Relaxed structures from a DFT study of Os on Ta's site at the 1/2⟨111⟩ 71° mixed dislocation in Ta (Im-3m)

They can include metastable forms and reference structures, such as a clean host or a free molecule. Learned potentials proposed many of the starting structures, and made any amorphous part.

The defect in the dipole's cell (OsTa413), relaxed in PBEsol with the first 222 atoms held:
414
Lattice="30.8487 0 -0.4737 1.2608 27.9065 0.4453 0 0 8.5265" pbc="T T T"
Ta 18.21 3.347 -0.18
Ta 26.488 3.178 -0.105
Ta 22.396 5.496 -0.124
Ta 30.56 5.538 -0.113
Ta 26.447 7.771 -0.126
Ta 18.468 7.927 -0.065
Ta 30.692 1.021 -0.037
Ta 14.782 10.532 0.032
Ta 7.152 10.682 0.148
Ta 10.999 13.112 0.087
Ta 7.092 15.407 0.147
Ta 3.541 8.005 0.234
Ta 10.897 8.396 0.165
Ta 4.018 3.467 0.433
Ta 8.194 5.916 0.442
Ta 8.321 1.388 0.553
Ta 16.731 1.161 0.71
Ta 12.544 3.618 0.685
Ta 20.988 3.244 0.791
Ta 25.112 5.465 0.83
Ta 16.938 5.655 0.817
Ta 29.119 7.811 0.797
Ta 29.246 3.231 0.864
Ta 21.11 7.844 0.857
Ta 17.312 10.373 0.935
Ta 13.34 8.198 1.018
Ta 13.573 13.009 0.996
Ta 13.613 17.757 0.997
Ta 9.647 20.142 1.04
Ta 5.534 22.376 1.026
Ta 13.698 22.417 1.038
Ta 9.606 24.735 1.019
Ta 5.402 26.893 0.951
Ta 6.077 8.172 1.098
Ta 9.707 10.812 1.052
Ta 5.829 12.969 1.112
Ta 9.69 15.467 1.05
Ta 5.74 17.719 1.105
Ta 13.751 26.983 1.077
Ta 2.086 10.318 1.183
Ta 2.459 5.63 1.303
Ta 2.677 1.157 1.415
Ta 6.875 3.611 1.431
Ta 11.108 1.388 1.567
Ta 15.388 3.482 1.689
Ta 11.217 5.923 1.664
Ta 23.741 3.183 1.763
Ta 27.831 5.48 1.782
Ta 19.676 5.563 1.765
Ta 23.771 7.785 1.788
Ta 15.867 8.04 1.885
Ta 8.526 8.387 1.937
Ta 8.203 26.988 1.936
Ta 12.26 10.707 1.957
Ta 8.401 13.1 2.016
Ta 12.291 15.434 1.957
Ta 8.356 17.796 2.011
Ta 12.322 20.127 1.968
Ta 8.263 22.433 1.974
Ta 12.353 24.729 1.994
Ta 4.626 10.489 2.079
Ta 16.543 26.885 2.065
Ta 0.925 7.888 2.187
Ta 1.184 3.33 2.306
Ta 5.258 5.752 2.266
Ta 5.515 1.293 2.397
Ta 9.711 3.66 2.478
Ta 13.907 1.295 2.568
Ta 26.488 3.178 2.737
Ta 18.21 3.347 2.662
Ta 22.396 5.496 2.718
Ta 30.56 5.538 2.73
Ta 14.147 5.773 2.69
Ta 26.447 7.771 2.716
Ta 30.692 1.021 2.806
Ta 18.468 7.927 2.778
Ta 14.782 10.532 2.874
Ta 10.998 13.112 2.929
Ta 10.988 17.809 2.925
Ta 10.982 22.448 2.926
Ta 6.848 24.683 2.892
Ta 10.978 27.022 2.926
Ta 10.897 8.396 3.007
Ta 7.152 10.682 2.99
Ta 7.092 15.407 2.989
Ta 6.974 20.103 2.959
Ta 3.541 8.005 3.076
Ta 4.018 3.467 3.275
Ta 8.194 5.916 3.284
Ta 8.321 1.388 3.396
Ta 12.544 3.618 3.527
Ta 16.731 1.161 3.552
Ta 20.988 3.244 3.633
Ta 29.119 7.81 3.639
Ta 29.246 3.231 3.706
Ta 25.112 5.465 3.672
Ta 16.938 5.655 3.659
Ta 21.11 7.844 3.699
Ta 17.312 10.373 3.777
Ta 13.573 13.009 3.838
Ta 13.613 17.757 3.839
Ta 5.402 26.893 3.793
Ta 6.078 8.172 3.94
Ta 13.341 8.199 3.86
Ta 9.707 10.812 3.894
Ta 9.69 15.466 3.893
Ta 5.74 17.719 3.947
Ta 9.647 20.142 3.882
Ta 5.534 22.376 3.869
Ta 13.698 22.417 3.88
Ta 9.606 24.735 3.861
Ta 13.751 26.983 3.919
Ta 2.086 10.318 4.026
Ta 5.829 12.969 3.954
Ta 2.459 5.63 4.145
Ta 2.677 1.157 4.257
Ta 6.875 3.611 4.273
Ta 11.108 1.388 4.409
Ta 15.388 3.482 4.531
Ta 11.216 5.923 4.506
Ta 23.74 3.183 4.605
Ta 27.831 5.48 4.624
Ta 19.676 5.563 4.607
Ta 23.771 7.785 4.63
Ta 15.867 8.04 4.727
Ta 8.527 8.387 4.779
Ta 12.26 10.707 4.799
Ta 12.291 15.434 4.799
Ta 12.322 20.127 4.81
Ta 8.263 22.433 4.816
Ta 12.353 24.729 4.836
Ta 8.203 26.988 4.778
Ta 4.626 10.489 4.921
Ta 8.401 13.1 4.858
Ta 8.356 17.796 4.853
Ta 16.543 26.885 4.907
Ta 0.925 7.888 5.029
Ta 1.184 3.33 5.148
Ta 5.258 5.752 5.108
Ta 5.515 1.293 5.239
Ta 9.711 3.66 5.32
Ta 13.907 1.295 5.41
Ta 18.21 3.347 5.504
Ta 14.147 5.773 5.532
Ta 30.692 1.021 5.648
Ta 26.488 3.178 5.58
Ta 22.396 5.496 5.561
Ta 30.56 5.538 5.572
Ta 26.447 7.771 5.558
Ta 18.468 7.927 5.62
Ta 14.782 10.532 5.716
Ta 6.848 24.683 5.734
Ta 10.897 8.396 5.849
Ta 7.152 10.682 5.833
Ta 10.999 13.113 5.771
Ta 7.092 15.407 5.831
Ta 10.988 17.809 5.767
Ta 6.974 20.103 5.801
Ta 10.982 22.448 5.768
Ta 10.978 27.022 5.768
Ta 3.541 8.005 5.918
Ta 4.018 3.467 6.117
Ta 8.194 5.916 6.127
Ta 8.321 1.388 6.238
Ta 16.731 1.161 6.394
Ta 12.544 3.618 6.369
Ta 20.988 3.244 6.476
Ta 29.246 3.231 6.548
Ta 25.112 5.465 6.514
Ta 16.938 5.655 6.501
Ta 21.11 7.843 6.541
Ta 29.119 7.811 6.482
Ta 17.312 10.373 6.619
Ta 5.402 26.893 6.635
Ta 13.341 8.198 6.702
Ta 9.707 10.812 6.736
Ta 13.573 13.009 6.68
Ta 9.69 15.467 6.735
Ta 13.613 17.757 6.681
Ta 9.647 20.142 6.724
Ta 5.534 22.376 6.711
Ta 13.698 22.417 6.722
Ta 9.606 24.735 6.703
Ta 6.077 8.172 6.782
Ta 5.829 12.969 6.796
Ta 5.74 17.719 6.789
Ta 13.751 26.983 6.761
Ta 2.086 10.318 6.868
Ta 2.459 5.63 6.987
Ta 2.677 1.157 7.099
Ta 6.875 3.611 7.115
Ta 11.108 1.388 7.251
Ta 11.217 5.923 7.347
Ta 23.741 3.183 7.447
Ta 15.388 3.482 7.373
Ta 19.676 5.563 7.45
Ta 27.831 5.48 7.467
Ta 23.771 7.785 7.473
Ta 15.867 8.04 7.57
Ta 8.527 8.387 7.621
Ta 12.26 10.707 7.641
Ta 12.291 15.434 7.642
Ta 8.203 26.988 7.62
Ta 8.401 13.1 7.7
Ta 8.356 17.796 7.695
Ta 12.322 20.127 7.653
Ta 8.263 22.433 7.659
Ta 12.353 24.729 7.678
Ta 16.543 26.885 7.75
Ta 4.626 10.49 7.763
Ta 0.925 7.888 7.871
Ta 1.184 3.33 7.99
Ta 5.258 5.752 7.95
Ta 5.515 1.293 8.081
Ta 9.712 3.66 8.162
Ta 13.907 1.295 8.252
Ta 14.147 5.772 8.374
Ta 10.988 17.809 8.61
Ta 6.974 20.103 8.643
Ta 10.982 22.448 8.611
Ta 6.848 24.683 8.577
Ta 10.978 27.022 8.611
Ta 22.345 0.921 -0.162
Ta 30.352 10.198 -0.19
Ta 30.258 14.955 -0.2
Ta 22.482 10.157 -0.082
Ta 26.403 12.455 -0.136
Ta 22.518 14.903 -0.074
Ta 18.661 12.714 -0.024
Ta 14.874 15.331 0.029
Ta 19.145 22.257 0.097
Ta 3.278 12.802 0.209
Ta 23.57 24.255 0.229
Ta 19.37 26.747 0.205
Ta 27.763 26.515 0.366
Ta 27.986 22.027 0.477
Ta 25.113 0.884 0.831
Ta 25.106 10.107 0.832
Ta 29 12.517 0.768
Ta 25.096 14.81 0.83
Ta 28.926 17.26 0.763
Os 25.155 19.39 0.799
Ta 21.22 12.583 0.889
Ta 17.434 15.2 0.941
Ta 21.311 17.39 0.89
Ta 17.619 19.988 0.979
Ta 1.237 24.452 0.956
Ta 1.704 19.912 1.148
Ta 21.938 22.134 1.071
Ta 17.887 24.565 1.094
Ta 1.957 15.12 1.179
Ta 22.199 26.602 1.186
Ta 26.373 24.215 1.284
Ta 30.578 26.623 1.36
Ta 30.857 22.164 1.495
Ta 19.555 1.023 1.691
Ta 27.736 10.122 1.745
Ta 27.69 14.828 1.739
Ta 31.456 17.439 1.675
Ta 27.886 0.923 1.822
Ta 19.881 10.251 1.844
Ta 23.803 12.482 1.801
Ta 23.843 17.228 1.793
Ta 27.479 19.569 1.764
Ta 16.119 12.862 1.907
Ta 19.974 15.052 1.855
Ta 16.213 17.663 1.913
Ta 20.221 19.874 1.874
Ta 4.064 24.586 1.925
Ta 4.32 20.024 2.041
Ta 24.857 21.89 2.037
Ta 16.415 22.352 1.992
Ta 0.725 12.642 2.148
Ta 4.513 15.278 2.081
Ta 20.713 24.424 2.073
Ta 24.984 26.504 2.188
Ta 29.223 24.302 2.325
Ta 30.257 14.959 2.644
Ta 29.985 19.759 2.643
Ta 22.344 0.921 2.679
Ta 30.352 10.199 2.652
Ta 26.403 12.454 2.707
Ta 26.398 17.102 2.707
Ta 22.734 19.718 2.747
Ta 22.481 10.157 2.76
Ta 18.659 12.712 2.817
Ta 22.524 14.913 2.762
Ta 18.78 17.541 2.824
Ta 2.571 26.76 2.815
Ta 14.874 15.332 2.871
Ta 14.983 20.069 2.899
Ta 2.792 22.285 2.926
Ta 19.151 22.258 2.943
Ta 3.152 17.596 3.044
Ta 15.105 24.669 2.965
Ta 19.369 26.749 3.047
Ta 3.278 12.802 3.05
Ta 23.569 24.26 3.071
Ta 27.762 26.515 3.204
Ta 27.948 21.995 3.317
Ta 29 12.514 3.611
Ta 28.935 17.256 3.606
Ta 25.162 19.463 3.602
Ta 25.113 0.884 3.673
Ta 25.106 10.105 3.673
Ta 21.218 12.584 3.731
Ta 25.094 14.801 3.675
Ta 21.305 17.385 3.732
Ta 17.433 15.199 3.784
Ta 17.622 19.987 3.822
Ta 1.236 24.454 3.798
Ta 21.949 22.13 3.913
Ta 17.886 24.566 3.937
Ta 1.957 15.119 4.02
Ta 1.694 19.912 3.985
Ta 22.195 26.604 4.028
Ta 26.381 24.23 4.125
Ta 30.574 26.62 4.202
Ta 30.854 22.166 4.335
Ta 19.555 1.024 4.532
Ta 31.459 17.432 4.515
Ta 27.737 10.12 4.588
Ta 23.802 12.479 4.642
Ta 27.692 14.825 4.586
Ta 27.538 19.544 4.641
Ta 27.887 0.924 4.664
Ta 19.88 10.251 4.686
Ta 16.119 12.861 4.749
Ta 19.971 15.054 4.693
Ta 23.825 17.195 4.651
Ta 20.218 19.875 4.724
Ta 16.211 17.662 4.755
Ta 16.415 22.352 4.833
Ta 4.064 24.586 4.768
Ta 4.512 15.278 4.924
Ta 4.315 20.024 4.882
Ta 24.892 21.957 4.93
Ta 20.713 24.425 4.913
Ta 0.727 12.64 4.99
Ta 24.984 26.509 5.029
Ta 29.223 24.3 5.165
Ta 22.344 0.924 5.522
Ta 30.352 10.198 5.494
Ta 26.404 12.452 5.55
Ta 30.259 14.955 5.487
Ta 30.005 19.754 5.486
Ta 22.482 10.155 5.601
Ta 22.515 14.902 5.606
Ta 26.38 17.117 5.553
Ta 22.761 19.711 5.598
Ta 18.66 12.714 5.66
Ta 14.874 15.332 5.713
Ta 18.776 17.54 5.667
Ta 14.984 20.069 5.741
Ta 2.569 26.758 5.657
Ta 2.792 22.284 5.769
Ta 19.15 22.258 5.784
Ta 15.106 24.669 5.808
Ta 3.279 12.801 5.893
Ta 3.155 17.596 5.887
Ta 23.558 24.269 5.914
Ta 19.371 26.748 5.889
Ta 27.767 26.52 6.048
Ta 27.919 21.999 6.161
Ta 28.933 17.252 6.447
Ta 25.113 0.884 6.516
Ta 25.107 10.105 6.518
Ta 29 12.516 6.453
Ta 25.099 14.802 6.515
Ta 25.178 19.477 6.504
Ta 21.22 12.58 6.573
Ta 17.432 15.199 6.626
Ta 21.303 17.391 6.577
Ta 1.234 24.45 6.64
Ta 17.624 19.988 6.665
Ta 1.7 19.91 6.831
Ta 21.947 22.124 6.756
Ta 17.886 24.567 6.779
Ta 1.957 15.119 6.863
Ta 22.198 26.605 6.87
Ta 26.38 24.233 6.965
Ta 30.578 26.623 7.044
Ta 30.85 22.162 7.175
Ta 19.555 1.023 7.375
Ta 27.737 10.121 7.43
Ta 27.687 14.833 7.431
Ta 31.456 17.434 7.359
Ta 27.887 0.922 7.507
Ta 19.88 10.251 7.528
Ta 23.803 12.481 7.486
Ta 19.973 15.056 7.537
Ta 23.811 17.176 7.48
Ta 27.55 19.558 7.492
Ta 16.12 12.862 7.591
Ta 16.213 17.662 7.598
Ta 20.231 19.879 7.566
Ta 4.065 24.586 7.609
Ta 4.318 20.024 7.725
Ta 16.415 22.351 7.676
Ta 0.727 12.64 7.832
Ta 4.512 15.278 7.766
Ta 24.916 21.943 7.787
Ta 20.716 24.421 7.755
Ta 24.985 26.506 7.873
Ta 29.229 24.305 8.008
Ta 30.004 19.752 8.336
Ta 26.368 17.147 8.402
Ta 18.778 17.545 8.506
Ta 22.8 19.715 8.464
Ta 2.57 26.759 8.499
Ta 14.981 20.069 8.583
Ta 2.793 22.285 8.609
Ta 15.106 24.669 8.65
Ta 3.153 17.596 8.729

The defect in the dipole's cell (OsTa413), relaxed in PBEsol with the first 225 atoms held:
414
Lattice="30.8487 0 -0.4737 1.2608 27.9065 0.4453 0 0 8.5265" pbc="T T T"
Ta 22.343 0.929 -0.163
Ta 18.21 3.347 -0.18
Ta 26.488 3.178 -0.105
Ta 18.468 7.927 -0.065
Ta 30.692 1.021 -0.037
Ta 14.782 10.532 0.032
Ta 14.874 15.332 0.028
Ta 10.999 13.112 0.087
Ta 10.897 8.396 0.165
Ta 19.362 26.751 0.205
Ta 4.018 3.467 0.433
Ta 8.194 5.916 0.442
Ta 27.772 26.525 0.362
Ta 8.321 1.388 0.553
Ta 16.731 1.161 0.71
Ta 12.544 3.618 0.685
Ta 25.116 0.891 0.83
Ta 20.988 3.244 0.791
Ta 16.938 5.655 0.817
Ta 29.246 3.231 0.864
Ta 13.34 8.198 1.018
Ta 13.573 13.009 0.996
Ta 13.613 17.757 0.997
Ta 9.647 20.142 1.04
Ta 5.534 22.376 1.026
Ta 13.698 22.417 1.038
Ta 9.606 24.735 1.019
Ta 5.402 26.893 0.951
Ta 6.077 8.172 1.098
Ta 9.707 10.812 1.052
Ta 9.69 15.467 1.05
Ta 17.883 24.565 1.094
Ta 13.751 26.983 1.077
Ta 22.186 26.617 1.19
Ta 2.677 1.157 1.415
Ta 6.875 3.611 1.431
Ta 30.578 26.621 1.361
Ta 11.108 1.388 1.567
Ta 19.551 1.027 1.691
Ta 15.388 3.482 1.689
Ta 11.217 5.923 1.664
Ta 27.891 0.925 1.821
Ta 23.741 3.183 1.763
Ta 19.676 5.563 1.765
Ta 15.867 8.04 1.885
Ta 8.526 8.387 1.937
Ta 16.119 12.861 1.906
Ta 16.213 17.662 1.913
Ta 4.061 24.584 1.924
Ta 8.203 26.988 1.936
Ta 12.26 10.707 1.957
Ta 8.401 13.1 2.016
Ta 12.291 15.434 1.957
Ta 8.356 17.796 2.011
Ta 12.322 20.127 1.968
Ta 16.417 22.349 1.992
Ta 8.263 22.433 1.974
Ta 12.353 24.729 1.994
Ta 20.705 24.43 2.068
Ta 16.543 26.885 2.065
Ta 24.985 26.524 2.191
Ta 1.184 3.33 2.306
Ta 5.258 5.752 2.266
Ta 5.515 1.293 2.397
Ta 9.711 3.66 2.478
Ta 13.907 1.295 2.568
Ta 22.343 0.929 2.68
Ta 26.488 3.178 2.737
Ta 18.21 3.347 2.662
Ta 14.147 5.773 2.69
Ta 30.692 1.021 2.806
Ta 18.468 7.927 2.778
Ta 2.568 26.757 2.815
Ta 14.782 10.532 2.874
Ta 10.998 13.112 2.929
Ta 14.874 15.332 2.871
Ta 10.988 17.809 2.925
Ta 14.983 20.069 2.899
Ta 10.982 22.448 2.926
Ta 6.848 24.683 2.892
Ta 10.978 27.022 2.926
Ta 10.897 8.396 3.007
Ta 6.974 20.103 2.959
Ta 15.106 24.668 2.965
Ta 19.362 26.751 3.047
Ta 27.772 26.525 3.204
Ta 4.018 3.467 3.275
Ta 8.194 5.916 3.284
Ta 8.321 1.388 3.396
Ta 12.544 3.618 3.527
Ta 16.731 1.161 3.552
Ta 20.988 3.244 3.633
Ta 25.116 0.891 3.672
Ta 29.246 3.231 3.706
Ta 16.938 5.655 3.659
Ta 13.573 13.009 3.838
Ta 13.613 17.757 3.839
Ta 5.402 26.893 3.793
Ta 6.078 8.172 3.94
Ta 13.341 8.199 3.86
Ta 9.707 10.812 3.894
Ta 9.69 15.466 3.893
Ta 9.647 20.142 3.882
Ta 5.534 22.376 3.869
Ta 13.698 22.417 3.88
Ta 17.883 24.565 3.937
Ta 9.606 24.735 3.861
Ta 13.751 26.983 3.919
Ta 22.186 26.617 4.032
Ta 30.578 26.621 4.203
Ta 2.677 1.157 4.257
Ta 6.875 3.611 4.273
Ta 11.108 1.388 4.409
Ta 19.551 1.027 4.533
Ta 15.388 3.482 4.531
Ta 11.216 5.923 4.506
Ta 23.74 3.183 4.605
Ta 19.676 5.563 4.607
Ta 27.891 0.925 4.663
Ta 15.867 8.04 4.727
Ta 16.119 12.861 4.748
Ta 8.527 8.387 4.779
Ta 12.26 10.707 4.799
Ta 12.291 15.434 4.799
Ta 16.213 17.662 4.755
Ta 12.322 20.127 4.81
Ta 16.417 22.349 4.834
Ta 8.263 22.433 4.816
Ta 4.061 24.584 4.767
Ta 12.353 24.729 4.836
Ta 8.203 26.988 4.778
Ta 8.401 13.1 4.858
Ta 8.356 17.796 4.853
Ta 20.705 24.43 4.911
Ta 16.543 26.885 4.907
Ta 24.985 26.524 5.033
Ta 1.184 3.33 5.148
Ta 5.258 5.752 5.108
Ta 5.515 1.293 5.239
Ta 9.711 3.66 5.32
Ta 13.907 1.295 5.41
Ta 22.343 0.929 5.522
Ta 18.21 3.347 5.504
Ta 14.147 5.773 5.532
Ta 30.692 1.021 5.648
Ta 26.488 3.178 5.58
Ta 18.468 7.927 5.62
Ta 14.782 10.532 5.716
Ta 14.874 15.332 5.713
Ta 14.984 20.069 5.741
Ta 6.848 24.683 5.734
Ta 2.568 26.757 5.657
Ta 10.897 8.396 5.849
Ta 10.999 13.113 5.771
Ta 10.988 17.809 5.767
Ta 6.974 20.103 5.801
Ta 10.982 22.448 5.768
Ta 15.106 24.668 5.807
Ta 10.978 27.022 5.768
Ta 19.362 26.751 5.889
Ta 27.772 26.525 6.046
Ta 4.018 3.467 6.117
Ta 8.194 5.916 6.127
Ta 8.321 1.388 6.238
Ta 16.731 1.161 6.394
Ta 12.544 3.618 6.369
Ta 25.116 0.891 6.514
Ta 20.988 3.244 6.476
Ta 29.246 3.231 6.548
Ta 16.938 5.655 6.501
Ta 5.402 26.893 6.635
Ta 13.341 8.198 6.702
Ta 9.707 10.812 6.736
Ta 13.573 13.009 6.68
Ta 9.69 15.467 6.735
Ta 13.613 17.757 6.681
Ta 9.647 20.142 6.724
Ta 5.534 22.376 6.711
Ta 13.698 22.417 6.722
Ta 9.606 24.735 6.703
Ta 6.077 8.172 6.782
Ta 17.883 24.565 6.779
Ta 13.751 26.983 6.761
Ta 22.186 26.617 6.874
Ta 30.578 26.621 7.045
Ta 2.677 1.157 7.099
Ta 6.875 3.611 7.115
Ta 11.108 1.388 7.251
Ta 11.217 5.923 7.347
Ta 19.551 1.027 7.376
Ta 23.741 3.183 7.447
Ta 15.388 3.482 7.373
Ta 19.676 5.563 7.45
Ta 27.891 0.925 7.506
Ta 15.867 8.04 7.57
Ta 8.527 8.387 7.621
Ta 12.26 10.707 7.641
Ta 16.119 12.861 7.591
Ta 12.291 15.434 7.642
Ta 16.213 17.662 7.598
Ta 4.061 24.584 7.609
Ta 8.203 26.988 7.62
Ta 8.401 13.1 7.7
Ta 8.356 17.796 7.695
Ta 12.322 20.127 7.653
Ta 16.417 22.349 7.676
Ta 8.263 22.433 7.659
Ta 12.353 24.729 7.678
Ta 16.543 26.885 7.75
Ta 20.705 24.43 7.752
Ta 24.985 26.524 7.874
Ta 1.184 3.33 7.99
Ta 5.258 5.752 7.95
Ta 5.515 1.293 8.081
Ta 9.712 3.66 8.162
Ta 13.907 1.295 8.252
Ta 14.147 5.772 8.374
Ta 2.568 26.757 8.5
Ta 10.988 17.809 8.61
Ta 6.974 20.103 8.643
Ta 14.983 20.069 8.584
Ta 10.982 22.448 8.611
Ta 6.848 24.683 8.577
Ta 15.106 24.668 8.65
Ta 10.978 27.022 8.611
Ta 30.347 10.208 -0.188
Ta 26.424 12.498 -0.154
Ta 22.398 5.497 -0.124
Ta 30.557 5.541 -0.111
Ta 26.448 7.781 -0.127
Ta 22.485 10.159 -0.085
Ta 22.53 14.901 -0.088
Ta 18.662 12.712 -0.027
Ta 7.151 10.682 0.148
Ta 7.092 15.407 0.147
Ta 19.156 22.255 0.097
Ta 3.538 8.007 0.235
Ta 3.277 12.803 0.21
Ta 23.552 24.292 0.229
Ta 27.901 21.99 0.471
Ta 25.198 19.504 0.743
Ta 25.113 5.468 0.83
Ta 29.118 7.821 0.8
Ta 25.113 10.119 0.823
Ta 29.005 12.505 0.78
Ta 25.086 14.803 0.837
Ta 28.946 17.236 0.772
Ta 21.111 7.844 0.856
Ta 17.313 10.372 0.935
Ta 21.224 12.583 0.884
Ta 17.435 15.198 0.939
Ta 21.315 17.374 0.88
Ta 17.625 19.985 0.978
Ta 1.225 24.443 0.956
Ta 5.828 12.969 1.112
Ta 5.737 17.718 1.105
Ta 21.947 22.138 1.064
Ta 2.08 10.324 1.186
Ta 1.956 15.11 1.175
Ta 1.7 19.901 1.155
Ta 2.457 5.631 1.304
Ta 26.383 24.25 1.278
Ta 30.835 22.157 1.494
Ta 27.735 10.132 1.746
Ta 27.689 14.814 1.701
Ta 31.462 17.41 1.674
Ta 27.83 5.484 1.781
Ta 23.775 7.792 1.785
Ta 19.883 10.251 1.842
Ta 23.809 12.483 1.797
Ta 19.974 15.05 1.85
Ta 23.838 17.199 1.797
Ta 27.566 19.518 1.817
Ta 20.228 19.869 1.869
Ta 4.317 20.024 2.043
Ta 4.624 10.49 2.079
Ta 0.722 12.648 2.146
Ta 4.513 15.276 2.082
Ta 24.88 21.985 2.09
Ta 0.924 7.889 2.191
Ta 29.217 24.299 2.326
Ta 30.251 14.943 2.64
Ta 22.397 5.497 2.718
Ta 30.558 5.539 2.731
Ta 26.447 7.777 2.713
Ta 30.352 10.199 2.659
Ta 26.406 12.46 2.701
Ta 26.391 17.093 2.699
Ta 22.752 19.708 2.735
Ta 30.017 19.734 2.662
Ta 22.483 10.158 2.755
Ta 18.66 12.711 2.814
Ta 22.517 14.901 2.764
Ta 18.78 17.538 2.82
Ta 2.785 22.282 2.928
Ta 19.156 22.256 2.939
Ta 7.151 10.682 2.991
Ta 7.091 15.407 2.988
Ta 3.157 17.594 3.045
Ta 3.54 8.006 3.077
Ta 3.279 12.798 3.05
Ta 23.551 24.292 3.071
Ta 27.899 21.993 3.315
Ta 29.117 7.816 3.644
Ta 28.994 12.522 3.617
Ta 28.936 17.221 3.611
Ta 25.194 19.511 3.587
Ta 25.113 5.466 3.672
Ta 21.111 7.844 3.699
Ta 25.106 10.108 3.667
Ta 21.219 12.578 3.728
Ta 25.103 14.803 3.672
Ta 21.311 17.378 3.724
Ta 17.312 10.372 3.777
Ta 17.433 15.198 3.783
Ta 17.625 19.985 3.82
Ta 1.225 24.444 3.799
Ta 5.74 17.719 3.949
Ta 21.948 22.137 3.908
Ta 2.084 10.321 4.03
Ta 5.829 12.969 3.955
Ta 1.965 15.112 4.017
Ta 1.702 19.904 3.999
Ta 2.457 5.631 4.146
Ta 26.383 24.251 4.121
Ta 30.832 22.154 4.335
Ta 31.459 17.416 4.519
Ta 27.83 5.484 4.626
Ta 23.773 7.786 4.627
Ta 27.737 10.132 4.588
Ta 23.808 12.49 4.642
Ta 27.689 14.819 4.622
Ta 23.836 17.193 4.643
Ta 19.881 10.25 4.685
Ta 19.975 15.049 4.691
Ta 27.566 19.516 4.657
Ta 20.227 19.869 4.712
Ta 4.622 10.491 4.922
Ta 4.514 15.277 4.923
Ta 4.316 20.023 4.886
Ta 24.879 21.984 4.933
Ta 0.922 7.894 5.033
Ta 0.721 12.64 4.992
Ta 29.217 24.298 5.168
Ta 30.344 10.211 5.503
Ta 26.398 12.445 5.538
Ta 30.267 14.944 5.476
Ta 26.379 17.109 5.539
Ta 30.014 19.727 5.508
Ta 22.397 5.498 5.56
Ta 30.558 5.542 5.573
Ta 26.447 7.782 5.557
Ta 22.486 10.16 5.598
Ta 22.526 14.899 5.607
Ta 22.754 19.705 5.578
Ta 18.661 12.712 5.658
Ta 18.782 17.537 5.663
Ta 7.151 10.683 5.833
Ta 7.089 15.406 5.832
Ta 2.785 22.283 5.771
Ta 19.156 22.256 5.781
Ta 3.539 8.005 5.919
Ta 3.275 12.803 5.894
Ta 3.152 17.59 5.89
Ta 23.551 24.291 5.913
Ta 27.903 21.99 6.159
Ta 25.195 19.508 6.433
Ta 25.114 5.468 6.514
Ta 21.111 7.846 6.541
Ta 29.117 7.82 6.484
Ta 25.109 10.116 6.515
Ta 28.977 12.56 6.473
Ta 25.141 14.804 6.527
Ta 28.918 17.189 6.461
Ta 17.313 10.372 6.62
Ta 21.222 12.581 6.569
Ta 17.432 15.198 6.624
Ta 21.314 17.373 6.566
Ta 1.225 24.445 6.64
Ta 17.626 19.985 6.662
Ta 21.948 22.136 6.75
Ta 5.827 12.969 6.797
Ta 5.737 17.718 6.79
Ta 1.7 19.904 6.84
Ta 2.081 10.321 6.869
Ta 1.95 15.111 6.87
Ta 2.457 5.63 6.988
Ta 26.384 24.25 6.963
Ta 30.836 22.156 7.177
Ta 27.736 10.139 7.43
Os 27.685 14.819 7.423
Ta 31.451 17.413 7.359
Ta 27.83 5.485 7.467
Ta 23.775 7.791 7.469
Ta 19.883 10.251 7.526
Ta 23.813 12.487 7.482
Ta 19.976 15.048 7.535
Ta 23.843 17.198 7.483
Ta 27.566 19.51 7.499
Ta 20.228 19.869 7.554
Ta 4.316 20.022 7.728
Ta 4.622 10.491 7.765
Ta 0.717 12.642 7.832
Ta 4.513 15.277 7.766
Ta 24.88 21.984 7.776
Ta 0.921 7.894 7.875
Ta 29.217 24.298 8.01
Ta 30.208 14.938 8.308
Ta 30.013 19.733 8.341
Ta 26.408 17.058 8.373
Ta 22.755 19.709 8.421
Ta 18.782 17.538 8.505
Ta 2.784 22.281 8.613
Ta 3.153 17.589 8.731
